SevenNet-l3i5 (machine-learned potential) predicts that O substituting for N in θ-TaN [P-6m2] (1 in 18) has a substitutional energy of -0.94 eV.
HSE06 predicts that a sheet of Hf2TiS6 [C2/m] (1 layer) has a computed energy gap of 1.48 eV.